Computed values

BiGa$_2$Sn$_2$(101) (I4/mmm), 7.5 Å film by DFT-PBEsol (remark: doubtful) -> average DOS within approximately ±0.2 eV of the Fermi level 0.461 states/eV per atom
CrB-type AlHf by DFT (r2SCAN) -> average DOS within approximately ±0.2 eV of the Fermi level 0.525 states/eV per atom, ⟨v$_F$⟩ 5.147 10⁵ m/s
MgZr$_2$(10$\bar{1}$1) (C2/m), 13.7 Å film by MGGAC -> workfunction 3.80 eV
ordered SrAs$_{2.5}$P$_{0.5}$ (Cm) by WC (remark: doubtful: it includes the strain energy of another functional's geometry) -> alloy formation enthalpy from the C2/m parent compounds SrP$_3$ and SrAs$_3$ 8.804 meV/atom